At the r²SCAN with HSE06 band edges level, crystalline Sc on amorphous ZrO2 with 2 O/nm² between them (remark: a learned potential made the glass; doubtful) shows a hole injection barrier of 4.365 eV. According to r²SCAN+rVV10, tetragonal MoO2(100) covered by MAX-phase Ti2GaN(0001) has a work of separation of 4.83 J m-2, a minimum interfacial distance of 1.94 Å and a contact potential difference Φ(film) − Φ(substrate) of -1.39 eV.